Computed values

- copper on the (0001) face of ruthenium (temperature 80 °C, pressure 100 Pa): VASP (RPBE) (remark: counted from water less hydrogen) ΔE_O 0.77 eV
- MgSnO3 in R3c: r2SCAN+rVV10 mean atomic volume 11.0 Å3/atom